First-principles data

Task: estimate the DFT-r2SCAN result for the Σ3 (111)[1-10] symmetric tilt CSL boundary in CsCl-type RhAl with Al substituted by Ti (area per solute atom of 0.61 nm²) (remark: not checked against measurements).
Answer: ΔE_seg for the lowest-energy segregation site, bulk RhAl substitutional reference (negative = attractive) -0.18 eV